Calculated properties

PBEsol predicts that Rb2NaLiCu2As2 (Pm) (remark: doubtful) has an average ε∞ of 9.263 and an orientationally averaged refractive index in the long-wavelength limit of 3.044.